Within PW91, PbZrO3 [P4mm] (-1% biaxial strain in the (001) plane) is found to have a calculated E$_g$ (direct) of 2.782 eV.
Within HSE06@PBE, MoWS$_3$Se [P3m1, #156] (-1.6% biaxial strain parallel to (0001)) is found to have a calculated E$_g$ (direct) of 1.646 eV.
Zn4SSeTe2 [P3m1, trigonal] was studied in HSE06@PBE, where its calculated E$_g$ (direct) equals 1.293 eV.
rocksalt lithium chloride [Fm$\bar{3}$m, #225] (+2.4% biaxial strain parallel to (110)) was studied in GW (G0W0 from PBE), where its calculated E$_g$ (direct) equals 8.887 eV. In the lab, unstrained LiCl (NaCl structure, Fm-3m) shows a band gap of 9.4 eV.